Simulation summary

Crystal, Space group, System, Functional, Remark, Result
gas-phase protolysis Ni(CH2CHCH2)Cp + CH3OH → Ni(CH3O)Cp + CH3CHCH2, -, -, PW6B95-D3(BJ)//ωB97X-D3(BJ), the same calculation in ωB97M-V missed its lab check on activation energies; spin-contaminated, "activation enthalpy at 298 K (from separated reactants, singlet path) 68.9 kJ/mol"
zircon-type ZrSiO4, -, W at an interstitial site, G0W0 from r²SCAN + r²SCAN relaxation energies, "a lower state may be missing; spin-orbit coupling matters here, and is left out; less sure for a partly filled d or f shell; an unsure finite-size correction; the host's gap may be too narrow; not converged with the cell's size; not checked against measurements", transition level above valence band (+6/+5) 1.53 eV
"GaN (wurtzite), Mg content 25% and Hf content 25% of cation sites", -, "cell relaxed to zero stress, single Ga24Mg12Hf12N48 SQS, all units switched together via the layered hexagonal phase", r²SCAN+rVV10, this method missed its lab check; real films switch at far lower fields, intrinsic coercive field from the path's steepest slope (forward) 11.3 MV/cm; intrinsic coercive field from the path's steepest slope (backward) 12.3 MV/cm
perovskite SrTiO3 with 1 Ba for Sr in 4 formula units, -, "(110) film clamped to the lattice of SrRuO3, space group Pm, pseudocubic axes a ≤ b, single domain at 0 K and fixed strain", PBEsol, "the same calculation in r2SCAN+rVV10 missed its lab check; functionals disagree over twofold along one direction; functionals give different space groups; for one orientation of the dopants; the cell is polar, so this may be a frozen ferroelectric's response; omits the quantum motion that keeps real SrTiO3 non-polar", lowest principal static permittivity 96.1; middle principal static permittivity 156; highest principal static permittivity 500
gaseous trimethyl(trimethylphosphine)gold (AuMe3(PMe3)), -, "C atom (bonded to 3 H and P; one of 3 alike), isolated-molecule calculation", RPBE ΔSCF on r²SCAN+rVV10 geometries, "its lab check passed, but lacked some of these elements", "core-level C 1s binding energy (from the vacuum level, calibrated to one measured line) 290.75 eV; core-level C 1s binding-energy shift (relative to C bonded to 4 H in gaseous CH4) -0.09 eV"
aqueous equilibrium [Cu(H2O)6]²⁺ + C2H4O7P2⁴⁻ ⇌ [Cu(C2H5O7P2)(OH)(H2O)2]²⁻ + 3 H2O, -, "ligand, in any protonation state: 1-hydroxyethane-1,1-diphosphonate", r²SCAN-D4/SMD//B3LYP-D4 with no outer waters, the same calculation in ωB97M-V/SMD missed its lab check; the method's mean absolute error on like measurements is 8.8 log units, log10 of the binding constant at 25 °C 36.7
near-interface O vacancy in SiO2/Si3N4, -, "2-coordinated site (all Si) in amorphous SiO2, 5.1 Å away from interface 1", HSE06, one site in one model, "net spin moment (charge state +1) 1 μB; shortest distance across the vacancy, Si-Si (charge state +1) 4.42 Å; largest Hirshfeld spin of one atom, on Si (charge state +1) 0.69 μB"
amorphous oxide with a metal composition of In:Ga:Zn = 3:1:1, -, "In atom (bonded to 6 O; 2.60 Å from the defect) at interstitial H (charge +1; as a hydroxyl; nearest metals In at 2.6 Å, In at 2.6 Å, In at 2.8 Å, In at 2.9 Å and In at 3.1 Å)", LAK on r²SCAN geometries, "such values missed their lab check, which had only other elements; a learned potential made the glass", quadrupole coupling C_Q of ¹¹⁵In 140 MHz
gaseous N2H, -, name: diazenyl radical, ωB97M-V//ωB97X-D3(BJ), -, H 1s share of the extra electron's orbital in the fragmented anion 85 %; share of the extra electron's orbital in the fragmented anion that lies outside the free atoms' occupied shells 15 %; root-mean-square radius of the extra electron's orbital in the fragmented anion 1.6 Å
clean Mo(110), -, "surface Mo atom (bonded to H and 10 Mo, and to C of the adsorbate; level with the adsorbate-free surface's top heavy atom; one of 2 alike) beside intact adsorbed Pt(MeCp)Me3, θ = 0.89 nm⁻²", PBEsol ΔSCF on r²SCAN+rVV10 geometries, "its lab check passed, but had no case like this; partly dissociated, with a bond stretched by over 18%", "core-level Mo 3d5/2 binding energy (from the Fermi level, calibrated to one measured line) 227.60 eV; core-level Mo 3d5/2 binding-energy shift (relative to the substrate's own line) -0.30 eV"
"unsupported w-ZnO(0001) film (P6_3mc, 3 cation layers)", -, "2×2 cell, with 1 × (O²⁻ added on the positive face and O²⁻ taken off on the negative face) per 36 Å² cell", r²SCAN+rVV10, not checked against measurements, mean bond length in cation layer 1 (counted from the polarization's positive face) 1.988 Å; mean bond length in cation layer 2 (counted from the polarization's positive face) 1.977 Å; mean bond length in cation layer 3 (counted from the polarization's positive face) 1.900 Å
atomic Cl adsorbed on Co(0001), -, -, detailed balance with unit sticking on optB88-vdW//rev-vdW-DF2, the same calculation in rev-vdW-DF2 missed its lab check on binding energies, log10 of the desorption rate constant in s⁻¹ (200 °C) -24.8; log10 of the desorption rate constant in s⁻¹ (300 °C) -18.0; log10 of the desorption rate constant in s⁻¹ (400 °C) -13.2
first transition state in the aqueous oxidation of the Ge-H bond of Ge(SiH3)F2-H (a cluster model of SiGe) by H2O2, -, "3 further explicit waters, etchant at 1 mol/L, multistep oxidation; at this point: Ge-O forms and H transfer", ωB97M-V/SMD//B3LYP-D4, -, Ge-H Wiberg bond order (bond to the leaving group) 0.91; intrinsic atomic orbital charge on the central Ge 1.09 e; intrinsic atomic orbital charge on the leaving H -0.10 e; Ge-O Wiberg bond order (forming bond) 0.35
polar o-phase (Pca21) Hf0.5Zr0.5O2(001) with CoAl(110) top and bottom contacts shorted together, -, "8 cation planes thick, ordered alloy, CsCl-type CoAl strained to fit the film, abrupt single-domain model, polarization counted from cubic fluorite, polarized from bottom to top, with one O moved from the film's outermost layer into the electrode at the top interface, one per 79 Å², neutral cell, planes counted from the interface that the polarization points away from", r²SCAN+rVV10, not checked against measurements; the electrode is strained by up to 6.9%, defect-induced band shift relative to the Fermi level in cation plane 7 -0.44 eV; defect-induced band shift relative to the Fermi level in cation plane 8 -0.19 eV
otherwise H-capped (000-1) surface of the 4H polytype of SiC, -, "reaction SiH2Cl* + H* → SiH2* + HCl(g) (elimination from an adsorbed fragment; the group's Cl leaves with the other site's H, and its Si atom bonds to that site) at two neighbouring top atoms (C-SiH2Cl and C-H), 0.98 nm² surface cell", rev-vdW-DF2//r²SCAN+rVV10, not checked against measurements, "reaction energy (to the separated products) 2.73 eV; reaction energy (to the adsorbed products, before desorption) 2.43 eV; desorption energy of the gaseous product 0.30 eV"
gaseous TiCp(OH)2, -, name: (cyclopentadienyl)dihydroxotitanium, binary-encounter-Bethe (BEB) theory on Hartree-Fock orbitals with an ωB97M-V threshold, not checked against measurements; Hartree-Fock's electronic state may differ from DFT's, peak total electron-impact ionization cross section 17.9 Å²; electron energy at the peak of the ionization cross section 78 eV
PtSi(011) slab with one O atom substituted at the Pt site 1.0 Å below its Si-terminated surface, -, "axis convention b < a < c, O relaxes away from the substitutional site", BEEF-vdW on rescaled rev-vdW-DF2 geometries, the same calculation in rev-vdW-DF2 missed its lab check on pure metals, "substitution energy (O taken from gaseous H2O minus H2, Pt returned to solid Pt) 0.44 eV; segregation energy (from the like site 4.0 Å deep, negative if this site is favored) -0.87 eV"
Ru(acac)(CO)2* → Ru(CO)2* + acac* on Ru(10-11), -, acac: acetylacetonate, harmonic transition-state theory on r²SCAN+rVV10//rev-vdW-DF2, the same calculation in rev-vdW-DF2 missed its lab check on barriers, "log10 of the forward rate constant in s⁻¹ (200 °C) -1.3; log10 of the forward rate constant in s⁻¹ (300 °C) 1.0; log10 of the forward rate constant in s⁻¹ (400 °C) 2.7; log10 of the backward rate constant in s⁻¹ (300 °C, per site at unit coverages) -4.0"
amorphous AlF3, -, "reaction AlCl* + F* + HCl(g) → AlCl2* + HF(g) at a top Al atom (originally bonded to 5 F), 1.39 nm² cell", rev-vdW-DF2//r²SCAN+rVV10, not checked against measurements; one site of one small amorphous model, reaction energy of the ligand's uptake 0.44 eV
amorphous oxide with a metal composition of In:Ga:Zn = 2:2:1, -, "Ga atom (with a share of the trapped electrons; neighbours O at 1.83, 1.93 and 2.08 Å; nearest metal In at 2.61 Å; 4.43 Å from the defect) at interstitial H (charge -1; as a hydroxyl; nearest metals Ga at 2.3 Å, In at 2.6 Å, In at 2.7 Å, Ga at 2.7 Å and In at 2.9 Å)", r2SCAN, "a learned potential made the glass; the structure isn't a minimum in HSE06; metals trap two of the electrons, and in HSE06 such forms are almost never as stable as charge +1", gain of s electrons in the atom's sphere (relative to the same atom without the defect) 0.12
monoclinic HfO2, P21/c, "F on O's site next to Sn on Hf's site, charge -1, on the O site with 3 Hf at 2.04 to 2.14 Å, atom: Sn with 6 O at 2.12 to 2.66 Å and 1 F at 2.38 Å, part of the defect", r2SCAN, -, Bader charge of Sn (ground state) 1.55 e
SiH3(NiPr2) adsorbed on amorphous SiO2 with 4.1 Si-CH3 per nm², -, "coverage 0.69 per nm², intact", r²SCAN+rVV10, "one small patch, and a learned potential made the glass", deformation energy of the surface 0.01 eV; deformation energy of the adsorbate 0.01 eV; interaction energy of the deformed adsorbate and surface -0.58 eV; nonlocal dispersion term of the adsorption energy -0.44 eV
amorphous InGaZnO4 of low density (4.75 g/cm³), -, "O atom (bonded to 1 In, 1 Ga and 2 Zn at 1.89 to 2.25 Å), defect-free, quenched sample 8", HSE06 on r²SCAN geometries, such values missed their lab check; a learned potential made the glass, quadrupole coupling C_Q of ¹⁷O 3.49 MHz
wurtzite GaN alloyed with La at 33.3% of the cation sites, -, "(0001) film, in-plane biaxial strain +2%, a single quasi-random Ga32La16N48 configuration", r²SCAN+rVV10, -, mean Bader charge of Ga 1.58 e; mean Bader charge of La 1.84 e; mean Bader charge of N -1.66 e